With r2SCAN, we obtain for Pb2Cd6Se4Te3S (space group Fmm2) (remark: doubtful: the cell and its end members may not have kept one structure) a mixing energy relative to PbCd3Se2Te2 and PbCd3Se2S2 in the Pmm2 structure of -3.602 meV/atom.